ordered AlSb₀.₅As₀.₅ [Pmn2₁] | r2SCAN meta-GGA | lowest optical-branch frequency at the BZ center (negative for an imaginary mode) 64.46 1/cm
TaHfC2 [P63mc] | PET-MAD-S 1.6 (machine-learned potential) (remark: doubtful: it relaxed to a cell whose proportions differ from the given one's by over 8%) | lowest optical-branch frequency at the BZ center (negative for an imaginary mode) 69.86 1/cm